Calculated properties

We ran HSE06 on r2SCAN geometries on a Zn atom (bonded to 4 O at 1.91 to 2.11 Å) in underdense amorphous InGaZnO₄ of density 5.53 g/cm³ (defect-free, quenched sample 3) (remark: such values missed their lab check; a learned potential made the glass; the sign means little, as η is near 1) and found that its quadrupole coupling C_Q of ⁶⁷Zn is 22.4 MHz. When a neutral O atom interacting with a neutral I atom in vacuum (lowest electronic state found, classical scattering by the repulsive part of the potential, by centre-of-mass energy) is calculated with scalar-relativistic LDA (remark: not checked against measurements), the momentum-transfer cross section (at 100 eV) is 3.13 Å², the momentum-transfer cross section (at 300 eV) is 1.88 Å², the momentum-transfer cross section (at 1000 eV) is 0.915 Å² and the momentum-transfer cross section (at 3000 eV) is 0.419 Å². When the etch step (*Si)2SiF2 + F2(g) → (*Si)SiF3 + *SiF (F2 breaking the Si-Si back bond; once the site has reacted with 1 F2) on Si(111), with one F on each top Si atom (1.15 nm² cell) is calculated with HSE06-D3(BJ)//r2SCAN+rVV10 (remark: not checked against measurements; an adsorbed atom ends beneath the surface; an adsorbed atom starts beneath the surface), the reaction energy (from the separated reactants to the product, at the best site found) is -7.23 eV. We ran ωB97M-V/C-PCM//B3LYP-D4 on hydrolytic silicon–silicon bond rupture facilitated by ethane-1,2-diamine in a SiH(SiH₃)₂-SiH₃ cluster representing silicon in aqueous medium (3 further explicit waters, etchant at 1 mol/L, associative path) (remark: this method missed its lab check) and found that its Gibbs energy barrier at 25 °C (largest rise from the reactants or any minimum reached first) is 82.4 kJ/mol and its log10 of the Eyring rate per bond in s⁻¹ (25 °C, 1 mol/L of etchant) is -1.6. When cubic La₃Al (space group Pm-3m) (r2SCAN structure) is calculated with r2SCAN + Boltzmann transport with a constant relaxation time (remark: this method missed its lab check on Hall coefficients for a constant mean free path; the lattice has imaginary phonons at 295 K in one or more functionals), the ordinary weak-field Hall coefficient at 295 K (negative if electron-like) is -0.788 ×10⁻¹⁰ m³/C. We ran r2SCAN+rVV10 on H₂O/Ge(100)-p(2×2), clean surface with buckled dimers (coverage 0.78 per nm², intact) and found that its deformation energy of the surface is 0.06 eV, its deformation energy of the adsorbate is 0.01 eV, its interaction energy of the deformed adsorbate and surface is -0.72 eV, its nonlocal dispersion term of the adsorption energy is -0.10 eV, its zero-point energy change on adsorption is 0.09 eV and its highest harmonic wavenumber of the adsorbate is 3746 cm-1. When a Zn atom (bonded to 4 O; 3.36 Å from the defect) at interstitial H (charge +1; as a hydroxyl; nearest metals Zn at 2.6 Å, Zn at 2.6 Å, In at 2.6 Å, Zn at 2.8 Å and Zn at 2.8 Å) in amorphous indium gallium zinc oxide with an atomic ratio of In:Ga:Zn = 5:1:6 is calculated with r2SCAN (remark: such values missed their lab check; a learned potential made the glass; includes a lasting rearrangement of the glass), the quadrupole coupling C_Q of ⁶⁷Zn is -14.0 MHz and the field-gradient asymmetry η is 0.59. We ran HSE06 on the P-F pair (P_Si–Fᵢ) in alpha-quartz SiO₂ (space group P3₂21) (charge +1, spin 1/2, about C1 symmetry, nucleus: O with 2 Si at 1.68 to 1.88 Å, with the most spin) (remark: HSE06, which gave the structure, may spread the hole too far) and found that its principal ¹⁷O hyperfine value (smallest in size) is 60.0 MHz, its principal ¹⁷O hyperfine value (middle in size) is 60.7 MHz, its principal ¹⁷O hyperfine value (largest in size) is -288 MHz and its core-polarization part of the isotropic ¹⁷O hyperfine coupling is 97.3 MHz. When an unsupported 8-cation-layer (101) slab cleaved from ferroelectric o-ZrO₂ (Pca21) (polar axis c, at +3% biaxial strain, bare) is calculated with PBEsol on r2SCAN+rVV10 geometries (remark: not checked against measurements; it may have no barrier to the lower form; only metastable), the vacuum level at the polarization's positive face minus that at its negative face is -0.80 eV. We ran transition-state theory on HSE06-D3(BJ)//r2SCAN+rVV10 on the reaction O-H* + Ru(tmm)(CO)3 → O-Ru(CO)3(tmm·H)* (Ru(tmm)(CO)3 = tricarbonyl(trimethylenemethane)ruthenium) at a full inhibitor layer of butanethiol (bound by BuSH + OH* → C4H9S* + H2O; 2.7 per nm²), less one molecule per cell, on amorphous TiO₂ with 4.1×10¹⁴ OH/cm² (1.46 nm² cell, gas at 10 Pa) (remark: not checked against measurements; one patch of a glass that a learned potential made; with estimated vibrations) and found that its log10 of the rate constant of the reaction from the adsorbed state in s⁻¹ (250 °C) is 3.4. When a substitutional Ge impurity at the Nb site (GeNb) in ferroelectric LiNbO₃ (space group R3c) is calculated with DD-RSH-CAM (remark: this charge state isn't settled), the distance from the Ge atom to its nearest neighbour, O (charge -3) is 1.94 Å and the displacement of the Ge atom from the lattice site (charge -3) is 0.19 Å. When a Ga atom (bonded to 4 O; 3.37 Å from the defect) at interstitial H (charge -1; as a hydroxyl; nearest metals Zn at 2.4 Å, In at 2.7 Å, Ga at 2.7 Å, Zn at 2.7 Å and In at 2.8 Å) in amorphous indium gallium zinc oxide with an atomic ratio of In:Ga:Zn = 1:3:2 is calculated with r2SCAN (remark: such values missed their lab check; a learned potential made the glass; metals trap two of the electrons, and in HSE06 such forms are almost never as stable as charge +1; includes a lasting rearrangement of the glass), the quadrupole coupling C_Q of ⁷¹Ga is 20.2 MHz and the field-gradient asymmetry η is 0.32. We ran LAK on r2SCAN geometries on an O atom (bonded to 3 In and 1 Ga; 2.56 Å from the defect) at interstitial H (charge -1; as a hydroxyl; nearest metals Ga at 2.4 Å, In at 2.6 Å, In at 2.6 Å, In at 2.6 Å and In at 2.9 Å) in amorphous In-Ga-Zn oxide (In:Ga:Zn = 2:2:1) (remark: such values missed their lab check; a learned potential made the glass; it may ionize in a larger cell; metals trap two of the electrons, and in HSE06 such forms are almost never as stable as charge +1) and found that its quadrupole coupling C_Q of ¹⁷O is 3.06 MHz. We ran r2SCAN on a Zn atom (bonded to 3 O; 3.80 Å from the defect) at an O vacancy holding one H (charge +1; as H on metal; the missing O was bonded to 1 In, 1 Ga and 1 Zn; nearest metals Ga at 1.8 Å, In at 2.3 Å, Zn at 2.6 Å, Ga at 3.3 Å and Zn at 3.5 Å) in amorphous indium gallium zinc oxide with an atomic ratio of In:Ga:Zn = 2:1:1 (remark: not checked against measurements; a learned potential made the glass; without the cell's charged background, about 0.2 eV higher per unit of positive charge; with the core hole its sign may differ) and found that its initial-state Zn 1s binding-energy shift (relative to its element's mean in the defect-free film) is 0.54 eV and its initial-state Zn 1s binding-energy shift (relative to the same atom without the defect) is 0.08 eV. We ran HSE06+rVV10 on r2SCAN+rVV10 geometries on one Li atom on free-standing pristine monolayer h-BN, at 2% biaxial tension (remark: not checked against measurements) and found that its barrier to pass through the sheet from where it lands is 6.05 eV. We ran r2SCAN+rVV10 on a surface O atom (bonded to W of the adsorbate; 2.8 Å above the adsorbate-free surface's top heavy atom) beside reacted WF6 (split into F5OW (with O from the slab, on Hf) and F (on Hf)) on clean m-HfO₂(001) (coverage 0.95 per nm²) (remark: the surface is metastable, as it has a lower form; other products may be lower) and found that its bond length O-W (to the adsorbate) is 1.68 Å.